First-principles data

| Formula | Space group | Theory | Remark | Calculated electron–hole binding energy counted in the optical gap E_opt [eV] |
|---|---|---|---|---|
| chalcopyrite AlLiTe2 | - | the Wannier-Mott model (on r²SCAN's masses and permittivity) | by the Wannier-Mott model | 0.09 |
| hexagonal ordered Ga0.75Al0.25N | P63mc | the Wannier-Mott model (on r²SCAN's masses and permittivity) | by the Wannier-Mott model | 0.08 |
| Na4CaCd3Zr2O10 | P1 | the Wannier-Mott model (on r²SCAN's masses and permittivity) | by the Wannier-Mott model | 0.34 |
| CaHg3As6O18Br2 | P1 | the Wannier-Mott model (on r²SCAN's masses and permittivity) | by the Wannier-Mott model | 0.41 |
| W2O5I2 | C2/c | the Wannier-Mott model (on r²SCAN's masses and permittivity) | by the Wannier-Mott model | 0.04 |